DFT results

(0001) surface of β-Si$_3$N$_4$ with OH and NH coverages of 6.0 and 6.0 nm⁻², ordered monolayer of the silanetriol C2H8O3Si (O-H* + R-Si(OH)3 → O-Si(OH)2R* + H2O, R = ethyl), coverage 4 molecules nm⁻², 2 per surface cell by r2SCAN+rVV10 on rev-vdW-DF2 geometries (remark: not checked against measurements; the silanes aren't cross-linked) → reaction energy per molecule (from the uncoated surface and the gas, negative if favourable) -0.71 eV
elementary step *SiHN(C(CH$_3$)(NCH(CH$_3$)$_2$))(CH(CH$_3$)$_2$) → *SiN(C(CH$_3$)(NCH(CH$_3$)$_2$))(CH(CH$_3$)$_2$) + *H on δ-Ni$_2$Si(100) (Ni-terminated, axes b < a < c) by r2SCAN+rVV10//rev-vdW-DF2 (remark: the same calculation in rev-vdW-DF2 missed its lab check; the surface itself rearranges) → activation barrier from the adsorbed reactant 0.30 eV
reaction SiN(CH3)2* → N(CH3)2* + Si* on Si-terminated HfSi(210) (axes b < c < a) by r2SCAN+rVV10//rev-vdW-DF2 (remark: the same calculation in rev-vdW-DF2 missed its lab check) → activation barrier from the adsorbed reactant 0.93 eV
C adatom on hcp Ru(0001), one per simulation cell, surface unit cell of area 101 Å² by r2SCAN + Boltzmann transport (remark: this method missed its lab check) → diffuseness 1 - p of electron scattering (share of drift momentum lost, 0 if specular) 0.412, added resistivity times thickness per surface of a thick film 2.95 μΩ cm nm, diffuse-scattering cross-section per defect 38.2 Å², rise in resistivity times thickness over the clean surface's, scaled to one defect per nm² 2.73 μΩ cm nm
aqueous Si-Si cleavage reaction between HF and the Si(SiH$_3$)F$_2$-SiH$_3$ cluster model of silicon, plus 6 explicit H2O, etchant conc. 1 M, proceeding associatively on a path other than the lowest found by ωB97M-V/C-PCM//B3LYP-D4 (remark: this method missed its lab check) → Gibbs energy barrier at 25 °C (largest rise from the reactants or any minimum reached first) 91.4 kJ/mol
CH$_2$CCCHCHC* → CHCCCHCHC* + H* on Ir(211) by harmonic transition-state theory on optB88-vdW//rev-vdW-DF2 (remark: the same calculation in rev-vdW-DF2 missed its lab check on barriers) → log10 of the forward rate constant in s⁻¹ (200 °C) 7.2, log10 of the forward rate constant in s⁻¹ (300 °C) 8.4, log10 of the forward rate constant in s⁻¹ (400 °C) 9.2, log10 of the backward rate constant in s⁻¹ (300 °C, per site at unit coverages) 4.2
reaction IrCp(CO)* → Ir(CO)* + (Cp)* on Al/Ir-terminated IrAl(110) by r2SCAN+rVV10//rev-vdW-DF2 (remark: the same calculation in rev-vdW-DF2 missed its lab check) → activation barrier from the adsorbed reactant 1.09 eV
the gas-phase dissociative electron attachment e⁻ + CrOF2 → CrF2 + O⁻ by PBE0-D3(BJ)//ωB97X-D3(BJ) (remark: not checked against measurements) → thermochemical threshold energy at 0 K 3.25 eV
single gas-phase pair of neutral B and As atoms, pair energy minus the sum of the isolated-atom energies, lowest state found by scalar-relativistic Hartree-Fock (remark: not checked against measurements) → interaction energy (1.4 Å apart) 3.714 eV, interaction energy (1.5 Å apart) 1.201 eV, interaction energy (1.6 Å apart) -0.248 eV
I-atom loss on electron ionization of gaseous SiH$_3$I (products: SiH$_3$⁺ + I + 2 e⁻) by r2SCAN-D4//ωB97X-D3(BJ) (remark: not checked against measurements) → thermochemical threshold energy at 0 K 11.37 eV
an extra Ni atom in hydrogenated amorphous silicon nitride (SiN:H) with 20% H, mean over cells' lowest sites by r2SCAN meta-GGA (remark: not checked against measurements; the glass is a bond-switching model) → transition level above valence band (+1/0) 1.68 eV
free-standing rock-salt (Fm-3m) MgO(110) slab with 10 cation layers, (2×2) surface cell of 50 Å², 3 H$_2$O adsorbed per side by r2SCAN+rVV10 (remark: not checked against measurements; sensitive to the arrangement of H) → mean bond length in cation layer 7 (counted from the face with the higher vacuum level) 2.093 Å, mean bond length in cation layer 8 (counted from the face with the higher vacuum level) 2.095 Å, mean bond length in cation layer 9 (counted from the face with the higher vacuum level) 2.070 Å, mean bond length in cation layer 10 (counted from the face with the higher vacuum level) 2.030 Å
clean TiN(100), (2,4-dimethylpentadienyl)(ethylcyclopentadienyl)ruthenium adsorbed on a full inhibitor layer of butylphosphonic acid (bound by BuPO3H2 → PC4H10O3* + ½ H2; 5.6 per nm²), less one molecule per cell,, cell footprint 1.78 nm², gas pressure set to 10 Pa by transition-state theory on rev-vdW-DF2//r2SCAN+rVV10 (remark: not checked against measurements; with estimated vibrations) → log10 of the equilibrium fractional coverage by the intact molecule, ignoring reactions (250 °C) -10.0
O-Mo(NtBu)2(NMe2)* on amorphous SiO$_2$ (4.1 OH nm⁻²) formed from (tBuN)2(NMe2)2Mo and O-H* by HNMe2 elimination, reaction Mo(NtBu)2(NMe2)* + H2 → MoH(NtBu)(NHtBu)(NMe2)*, cell footprint 1.45 nm², gas pressure set to 10 Pa by transition-state theory on r2SCAN+rVV10 (remark: not checked against measurements; one patch of a glass that a learned potential made; the product can fall back, so it assumes a further step that takes 1 s; the slab has a lower form; with estimated vibrations) → log10 of the net rate per site in s⁻¹, ignoring competing reactions (150 °C) -15.6, log10 of the net rate per site in s⁻¹, ignoring competing reactions (250 °C) -14.8, log10 of the net rate per site in s⁻¹, ignoring competing reactions (350 °C) -14.3, log10 of the net rate per site in s⁻¹, ignoring competing reactions (450 °C) -13.9
CH$_3$NCH(O)O* → CH$_3$N* + HCOO* on Cu(111) by optB88-vdW//rev-vdW-DF2 (remark: the same calculation in rev-vdW-DF2 missed its lab check) → activation barrier from the adsorbed reactant 0.40 eV
MgCl2(10-14), reaction Mg* + 2 Cl* + 2 H(Me2amd)(g) → Mg vacancy + Mg(Me2amd)2(g) + 2 HCl(g) (Me2amd = N,N'-dimethylacetamidinate) at a top Mg atom (originally bonded to 5 Cl), 1.56 nm² cell by ωB97M-V//r2SCAN+rVV10 (remark: r2SCAN+rVV10 missed its lab check on which materials etch) → overall reaction energy per atom removed 4.04 eV
amorphous InGaZnO4 (cooled at 3 K/ps), O atom (neighbours Ga at 2.00 Å (which has 5 O), Zn at 2.10 Å (4 O), In at 2.14 Å (5 O), In at 2.43 Å (6 O); 1.91 Å from the defect) at an O vacancy (charge +2; the missing O was bonded to 2 In and 2 Ga; nearest metals Ga at 2.0 Å, Ga at 2.3 Å, In at 2.5 Å, In at 2.5 Å and Ga at 3.0 Å) by r2SCAN ΔSCF (remark: not checked against measurements; a learned potential made the glass; without the cell's charged background, about 0.2 eV higher per unit of positive charge) → core-level O 1s binding-energy shift (relative to its element's mean in the defect-free film) 0.29 eV
the reaction Mo((CH3)3CN)(N(CH3)2)* → Mo(N(CH3)2)* + (CH3)3CN* on Mo(111) by harmonic transition-state theory on r2SCAN+rVV10//rev-vdW-DF2 (remark: the same calculation in rev-vdW-DF2 missed its lab check on barriers) → log10 of the forward rate constant in s⁻¹ (200 °C) -1.3, log10 of the forward rate constant in s⁻¹ (300 °C) 1.2, log10 of the forward rate constant in s⁻¹ (400 °C) 2.9, log10 of the backward rate constant in s⁻¹ (300 °C, per site at unit coverages) 5.0
amorphous In-Ga oxide (In:Ga = 3:1), O atom (neighbours In at 2.04 Å (which has 4 O), In at 2.07 Å (5 O), In at 2.07 Å (5 O); 2.55 Å from the defect) at an O vacancy holding one H (charge +1; as H on metal; the missing O was bonded to 2 In and 1 Ga; nearest metals Ga at 1.8 Å, In at 2.6 Å, In at 2.6 Å, Ga at 2.9 Å and In at 3.6 Å) by HSE06 ΔSCF on r2SCAN geometries (remark: not checked against measurements; a learned potential made the glass; without the cell's charged background, about 0.2 eV higher per unit of positive charge) → core-level O 1s binding-energy shift (relative to its element's mean in the defect-free film) 0.14 eV
antipolar o-HfO$_2$ (Pbca), on a (101) polar-phase template at +2% epitaxial strain, each phase in its own minimum-energy orientation by r2SCAN meta-GGA (remark: not checked against measurements) → shortest edge of the pseudocubic cell 5.041 Å, middle edge of the pseudocubic cell 5.130 Å, longest edge of the pseudocubic cell 5.264 Å
clean W(110) vs. a-Si$_3$N$_4$ bearing 4.3 NH$_2$/nm² and 4.3 NH/nm², initial uptake of WCl5 after the inhibitor bis(dimethylamino)dimethylsilane (100 Pa; a full layer wherever it stays), precursor gas at 10 Pa by transition-state theory on optB88-vdW//r2SCAN+rVV10 (no better than guessing on published processes) (remark: r2SCAN+rVV10 missed its lab check on sticking probabilities; first steps on ideal surfaces, not a film's selectivity; one patch of a glass that a learned potential made; the slab has a lower form; this approach missed its lab check on selectivity; uptake on W(110) is rough) → log10 of the uptake rate on W(110) over that on Si3N4 (250 °C) 0.0, log10 of the uptake rate on W(110) over that on Si3N4 (400 °C) 0.0, log10 of the uptake rate on W(110) over that on Si3N4 (550 °C) 0.0
AlNTi$_2$ [#194], silicon on the aluminum site by r2SCAN meta-GGA → Bader charge of Si -1.64 e, magnetic moment of Si 0.0 μB, relaxation volume -4.2 Å³, shortest Si-Ti distance 2.78 Å, shortest Si-Al distance 3.00 Å
wurtzite GaN with Mg on 25% of the cation sites and Zr on 25% of the cation sites, stress-free, one quasi-random Ga24Mg12Zr12N48 cell by DFT-LDA (remark: not checked against measurements) → lattice constant a 3.328 Å, lattice constant c 5.119 Å
a-In-Zn-O (cation ratio In:Zn = 1:3), O atom (bonded to 1 In and 3 Zn at 1.95 to 2.22 Å), quenched sample no. 1, free of defects by r2SCAN meta-GGA (remark: such values missed their lab check; a learned potential made the glass) → quadrupole coupling C_Q of ¹⁷O 1.91 MHz, field-gradient asymmetry η 0.55